- zinc-blende GaAs (F-43m), B on Ga's site next to a vacancy of Ga, charge -1, spin 1, about Cs symmetry, nucleus: As with 4 Ga at 2.45 to 2.48 Å, 7.9 Å from the atom with the most spin, mean of 2 alike: PBEsol on HSE06 geometries (remark: the isotropic part lacks core polarization; in a test radical the isotropic part was over 25% off the all-electron value) isotropic part of the ⁷⁵As hyperfine interaction 7.68 MHz, b(⁷⁵As) (anisotropic hf term, A∥ = a + 2b) 7.71 MHz